DFT results

bare Pt(111) surface, reaction aniline → NHPh* + H* (by N-H scission), 10 Pa gas pressure, 1.07 nm² cell by transition-state theory on r²SCAN+rVV10 (remark: this method missed its lab check on sticking probabilities; assumes that the H is carried off; its electronic state is in doubt) -> log10 of the net rate per site in s⁻¹, ignoring competing reactions (150 °C) 2.0, log10 of the net rate per site in s⁻¹, ignoring competing reactions (250 °C) 3.8, log10 of the net rate per site in s⁻¹, ignoring competing reactions (350 °C) 4.3, log10 of the net rate per site in s⁻¹, ignoring competing reactions (450 °C) 4.3
4H-SiC (space group P63mc), interstitial N next to interstitial O, 4H polytype, charge +2, spin 1/2, about Cs symmetry, nucleus: C with 1 N at 1.43 Å, 1 O at 1.43 Å and 2 Si at 1.90 Å, 1.43 Å from the atom with the most spin by r²SCAN on HSE06 geometries -> net spin on the atom (in its Voronoi cell) 0.092 electrons
(41-52) twin boundary in WC-type MoP by r2SCAN -> radius of the largest interstitial hole, to the nearest nucleus 2.31 Å
clean monoclinic ZrO2(-111) surface, C atom (bonded to O and 2 C, and to O of the surface) of intact adsorbed acetylacetone (enol), surface coverage 0.75 nm⁻² by r²SCAN ΔSCF on r²SCAN+rVV10 geometries (remark: not checked against measurements; at best metastable, as a reacted form is lower) -> core-level C 1s binding-energy shift (relative to C bonded to O and 2 C in gaseous Hacac, 1.31, 1.38 and 1.49 Å from its heavy neighbours) 0.07 eV, initial-state part of the C 1s shift (relative to C bonded to O and 2 C in gaseous Hacac, 1.31, 1.38 and 1.49 Å from its heavy neighbours) 1.19 eV, final-state (screening) part of the C 1s shift (relative to C bonded to O and 2 C in gaseous Hacac, 1.31, 1.38 and 1.49 Å from its heavy neighbours) -1.12 eV
α-cristobalite SiO2(101) with 4.9 single silanols per nm², C atom (in a molecule with no bond to the surface; bonded to 2 H and 2 C; one of 2 alike) of intact adsorbed BuOH, coverage 0.61 per nm² by r²SCAN ΔSCF on r²SCAN+rVV10 geometries (remark: not checked against measurements) -> core-level C 1s binding-energy shift (relative to C bonded to 2 H and 2 C in gaseous BuOH, 1.52 and 1.52 Å from its heavy neighbours) -0.13 eV, initial-state part of the C 1s shift (relative to C bonded to 2 H and 2 C in gaseous BuOH, 1.52 and 1.52 Å from its heavy neighbours) 0.59 eV, final-state (screening) part of the C 1s shift (relative to C bonded to 2 H and 2 C in gaseous BuOH, 1.52 and 1.52 Å from its heavy neighbours) -0.72 eV
MgCp2 adsorbed on TiN(111), with a full layer of O in the places of the next N, adsorbed as the whole molecule, 1.08 per square nanometre by r²SCAN+rVV10 (remark: an idealized termination) -> deformation energy of the surface 0.01 eV, deformation energy of the adsorbate 0.00 eV, interaction energy of the deformed adsorbate and surface -0.56 eV, nonlocal dispersion term of the adsorption energy -0.40 eV
Mo(NH)Cl3* → MoNCl3* + H* on the Mo/N-terminated β-Mo2N(001) surface by r²SCAN+rVV10//rev-vdW-DF2 (remark: this method puts whole depositions too far uphill; the program warned about an electronic state) -> reaction energy (each species adsorbed separately) -0.12 eV
InGaZnO4 (space group P2/m), nearest-neighbor V_O–Li_Zn pair, ordered cations, at the O site with nearest neighbours 3 In + 1 Zn (d_avg = 2.12 Å), spin moment 1 μB in the 0 charge state and 0 μB in the -1 charge state by HSE06 (remark: one charge is never the lowest (negative U); such values missed their lab check) -> relaxation energy (charge 0, from the geometry of charge -1) 0.98 eV, Huang Rhys factor (charge 0, from the geometry of charge -1) 40, effective phonon energy (charge 0, along the 0/-1 configuration coordinate) 20 meV, relaxation energy (charge -1, from the geometry of charge 0) 0.77 eV, Huang Rhys factor (charge -1, from the geometry of charge 0) 28, effective phonon energy (charge -1, along the 0/-1 configuration coordinate) 21 meV
gaseous MoH(CO)4⁺, singlet, cation of: tetracarbonylhydridomolybdenum by PBE0-D3(BJ)//ωB97X-D3(BJ) -> electronic energy of the triplet relative to the singlet 0.51 eV
adlayer of TaCp on Si-terminated TaSi2(10-12), cell cross-section 2.04 nm^2 by rev-vdW-DF2 (remark: the surface itself rearranges) -> work function (3.4 per nm²) 3.77 eV, mean Bader charge per adsorbate (3.4 per nm²) 0.51 e
CO2/monolayer WSe2, freestanding, adsorbed as the whole molecule, 0.66 per square nanometre by rev-vdW-DF2//r²SCAN+rVV10 (remark: not checked against measurements) -> adsorption energy (negative if bound) -0.15 eV
amorphous Ga2O3, nearest metal to an H on metal at an O vacancy holding two H (charge +2) by LAK ΔSCF on r²SCAN geometries (remark: not checked against measurements; a learned potential made the glass; without the cell's charged background, about 0.2 eV higher per unit of positive charge) -> core-level Ga 2p binding-energy shift (relative to its element's mean in the defect-free film, mean over 4 sites where that is Ga) 0.35 eV, core-level Ga 2p binding-energy shift (relative to its element's mean in the defect-free film, lowest of 4 sites where that is Ga) -0.06 eV, core-level Ga 2p binding-energy shift (relative to its element's mean in the defect-free film, highest of 4 sites where that is Ga) 0.65 eV
Si(111), with one H on each top Si atom, etch step (*Si)Si(OH)3 + HF(g) → *SiH + SiF(OH)3(g) (HF breaking the last Si-Si back bond), 1.15 nm² cell by HSE06-D3(BJ)//r²SCAN+rVV10 (remark: its k-points omit Γ, so the gap may be too wide) -> lowest unoccupied level of the slab (after the step, with any gaseous product gone, relative to vacuum) -3.42 eV
polar orthorhombic (Pca21) Hf0.5Zr0.5O2 with Y on 6.25% of the cation sites, Sc on 6.25% of the cation sites and compensating vacancies on 3.12% of the O sites, stress-free, one quasi-random Hf14Zr14Y2Sc2O62 cell, uniform polarization reversal through the tetragonal structure by r2SCAN (remark: not checked against measurements; the polar phase is strongly distorted) -> energy of the reversed state relative to the start, with the dopants left in place 13.5 meV per formula unit, spontaneous polarization (half the charge switched along c) 36.6 μC/cm²
one Ru-for-Sc substitution 4.8 Å deep in ScSi(010) with Sc termination, axes c < a < b by BEEF-vdW on rescaled rev-vdW-DF2 geometries (remark: the same calculation in rev-vdW-DF2 missed its lab check on pure metals; run without spin, though it may be magnetic) -> substitution energy (Ru taken from solid Ru, Sc returned to solid Sc) 1.56 eV
Re(0001) with 3.8 Cl/nm² on the terrace, etch step *ReCl4 + *Cl → ReCl5(g) (the Re is an adatom, and takes Cl from the terrace), 1.05 nm^2 surface supercell by r²SCAN+rVV10 -> zero-point correction to the activation barrier 0.00 eV
the reaction Ru(tmm)(CO)3(g) + 1/2 Si2H6(g) → RuSi(s) + 2 C2H4(g) + 3 CO(g) + 1/2 H2(g), tmm: trimethylenemethane by rev-vdW-DF2 (remark: this method missed its lab check, putting depositions too far uphill) -> electronic reaction energy 1.25 eV, reaction free energy with each gas at 1 bar (200 °C) -1.63 eV, reaction free energy with each gas at 1 bar (300 °C) -2.21 eV, reaction free energy with each gas at 1 bar (400 °C) -2.77 eV
atomic H adsorbed on fluorinated monoclinic HfO2(001), with 7.6 bridging F per nm², coverage of 0.95 nm⁻² by ωB97M-V//r²SCAN+rVV10 (remark: not checked against measurements; one of several forms of this termination; the surface is metastable, as it has a lower form) -> adsorption energy (negative if bound) -0.59 eV, adsorption energy (against half a free H2 molecule) 1.76 eV
interstitial H in amorphous In-Ga-Zn oxide (In:Ga:Zn = 3:1:1), 168-atom sample no. 2 by DD-PBE0 (remark: a learned potential made the glass; not checked against measurements) -> transition level below conduction band (+1/-1, between each charge's most stable site, counting only the hydride at -1) -0.75 eV, transition level below conduction band (+1/-1, between each charge's most stable site) -0.60 eV
F added to a threefold-coordinated Si atom (bonded to three C) near the 4H-SiC(11-20)–SiO2 interface, d = 0.8 Å into 4H-SiC from interface 1 by TASK (remark: one site in one model; one charge is only metastable; a lower structure may be missing; the same calculation in HSE06 missed its lab check) -> transition level above valence band of 4H-SiC (+2/+1) -0.22 eV
a-Si:H (10% H, H12Si108 cell), one HF molecule, within the 10-membered silicon ring at a single cell's bottleneck, centred 2.02 Å from the nearest atom of the undeformed glass, tightest contact 2.22 Å between H and Si by r²SCAN+rVV10 (remark: not checked against measurements; a learned potential made the glass; bonds of the glass change; for the intact gas, which may also react with the glass; another electronic state may be lower; one of the path's saddles is unconfirmed, so the barrier may be too low) -> barrier to permeation (highest point of the easiest path through the glass, relative to the free gas) 2.32 eV, barrier to diffusion (highest point of the easiest path through the glass, relative to the lowest site) 2.68 eV, zero-point correction to the barrier to permeation 0.00 eV
BiOCl (monolayer, free-standing), defect: V_Bi by r²SCAN+rVV10 (remark: a carrier spreads over the cell; such values missed their lab check) -> transition level above valence band (-1/-2) 0.88 eV, transition level below conduction band (-1/-2) 2.31 eV, transition level relative to the vacuum level (-1/-2) -6.83 eV
CH4* → CH3* + H* on Mo(110) at a CH3 precoverage of 7.1 nm⁻², cell cross-section 1.12 nm^2 by rev-vdW-DF2 (remark: this method missed its lab check on clean surfaces' barriers; the layer rearranges into a higher form than its reference, and a lower one may exist) -> activation barrier from the adsorbed reactant 1.15 eV, reverse activation barrier from the separately adsorbed products 1.07 eV, energy of the transition state relative to the gas-phase reactant 1.05 eV, energy of the transition state less that on the clean surface, both relative to the gas 0.48 eV
solid In(C17H30N3)(Me)2 (C17H30N3 has SMILES C1CCC(N=C([N-]C2CCCCC2)N2CCCC2)CC1), molecular crystal, space group Pbcn, 4 formula units per primitive cell, hypothetical packing copied from the Al analogue by rev-vdW-DF2 (remark: the real compound may be bridged, and far less volatile) -> mean In-N bond length 2.240 Å, mean In-C bond length 2.190 Å, shortest intermolecular H-H contact 2.08 Å, shortest intermolecular C-H contact 2.80 Å, shortest intermolecular N-H contact 2.72 Å, shortest intermolecular In-C contact 4.20 Å